Calculated properties

gaseous Mg(NMe2)(OH), name: (dimethylamido)(hydroxo)magnesium / binary-encounter-Bethe (BEB) theory on G0W0 levels//ωB97X-D3(BJ) (remark: not checked against measurements) / total ionization cross section at an incident electron energy of 50 eV 13.2 Å² / total ionization cross section at an incident electron energy of 70 eV 13.8 Å² / total ionization cross section at an incident electron energy of 100 eV 13.4 Å² / total ionization cross section at an incident electron energy of 200 eV 10.6 Å² / total ionization cross section at an incident electron energy of 500 eV 6.20 Å² / total ionization cross section at an incident electron energy of 1000 eV 3.75 Å²
gaseous LaH(tBu)2, name: bis(tert-butyl)hydridolanthanum / binary-encounter-Bethe (BEB) theory on G0W0 levels//ωB97X-D3(BJ) (remark: not checked against measurements) / total ionization cross section at an incident electron energy of 50 eV 31.3 Å² / total ionization cross section at an incident electron energy of 70 eV 32.3 Å² / total ionization cross section at an incident electron energy of 100 eV 30.7 Å² / total ionization cross section at an incident electron energy of 200 eV 23.6 Å² / total ionization cross section at an incident electron energy of 500 eV 13.5 Å² / total ionization cross section at an incident electron energy of 1000 eV 8.10 Å²